Calculated properties

1. N2H4* dissociation to NH2NH* + H* on Cl/Ir(111) with 7.8 Cl atoms/nm², slab area 1.03 × 10⁻¹⁴ cm² per cell: harmonic transition-state theory on r2SCAN+rVV10//rev-vdW-DF2 (remark: the same calculation in rev-vdW-DF2 missed its lab check on clean surfaces' barriers; the layer rearranges into a higher form than its reference, and a lower one may exist; the barrier may be too high, as the path starts above the reactants' lowest state; the search may have missed a lower arrangement of the layer) log10 of the forward rate constant in s⁻¹ (200 °C) -4.4, log10 of the forward rate constant in s⁻¹ (300 °C) -1.3, log10 of the forward rate constant in s⁻¹ (400 °C) 0.9